Computed values

## rhombohedral AsLa₂Te [R3̄m]
vdW-DF3-opt1 results
remark: without LO-TO splitting
top zone-centre optical mode: 174 cm^-1

## tetragonal AsCa₂HgN [P4/mmm], at the lattice parameters of Ca₂HgNSb
DFT-r2SCAN results
frequency of the lowest Γ-point optical mode (negative values denote imaginary frequencies): 15.17 cm^-1

## orthorhombic Cd₂HgMgTe₄ [Pmm2]
HISS results
aggregate shear-wave velocity VS: 1.648 km s⁻¹
Debye temperature derived from elastic moduli: 169.2 K

## monoclinic AgAl₄Au₄Sr₂Zn [C2/m], pressure: 1 GPa
DFT-r2SCAN results
distance from Al to its farthest first-shell neighbor: 2.839 angstrom
relative change in volume ΔV/V0: -1.341 %

## B4P2AsSb [R3m], at 12 GPa
N12-SX results
calculated VBM–CBM gap: 0.69 eV

## Ti4V2C3 [P31m]
SevenNet-l3i5 (machine-learned potential) results
remark: doubtful: the cell is unstable against strain in DFT
C44: 63.61 GPa
νH: 0.303
longitudinal wave velocity of the polycrystalline aggregate: 7.561 km s⁻¹
aggregate shear-wave velocity VS: 4.023 km s⁻¹
Debye temperature derived from elastic moduli: 577.7 K

## triclinic Hg₃MgS₂Se₄Zn₂ [P1]
DFT-r2SCAN results
mean nearest-neighbour (NN) distance of mercury for a coordination number of 4: 2.638 angstrom

## monoclinic Ag₄Ge₂STe₅ [Cm]
vdW-DF2 results
alloy formation enthalpy from the Cmc21 parent compounds Ag₂GeS₃ and Ag₂GeTe₃: 16.5 meV/atom

## tetragonal AgCu₄ [I4/m]
DFT-r2SCAN results
density ρ: 9.507 g/cm³
average nearest-neighbor distance: 2.542 angstrom
a: 5.864 angstrom
cell parameter along the c axis: 3.678 angstrom
mean bond length between the Ag site and its 12 nearest neighbours: 2.633 angstrom

## orthorhombic Cd₃MgSe₂Te₂ [Amm2]
DFT-PBEsol results
remark: doubtful
average high-frequency dielectric constant: 7.569
directionally averaged long-wavelength refractive index: 2.751

## trigonal BGa₃N₂P₂ [P3m1]
DFT-PBEsol results
remark: without LO-TO splitting
top zone-centre optical mode: 867 cm^-1

## CuAl4InO8 [R3m]
DFT-PBEsol results
Hill-averaged shear modulus GH: 80.73 GPa
isotropic Young's modulus in the Voigt–Reuss–Hill (VRH) scheme: 210.9 GPa
C11: 288.9 GPa
C12: 118.9 GPa
C13: 113.5 GPa